First-principles data

Formula  Space group  Case  Method  Nuclear quadrupole coupling constant (NQCC) of gallium-69 [MHz]  Spin density integrated over the atom's Voronoi cell [electrons]
wurtzite gallium nitride  P6_3mc  V_Ga-S_N associate, charge -1, spin 1/2, about C1 symmetry, nucleus: Ga with 4 N at 1.93 to 1.95 Å, 1.93 Å from the atom with the most spin  r2SCAN on HSE06 geometries  11.4  -0.007